We ran RPBE on a single Al adatom on Co(0001) and found that its nearest-neighbor Co distance at the lowest-energy site is 2.42 Å, its adatom height at the lowest-energy site, relative to the outermost atom of the clean surface is 1.93 Å, its net Bader charge at the lowest-energy adsorption site is 0.82 e, its unsigned Hirshfeld spin moment of the adatom in its ground-state adsorption site is 0.06 μ_B and its E$_{hcp}$ − E$_{fcc}$ is 0.028 eV.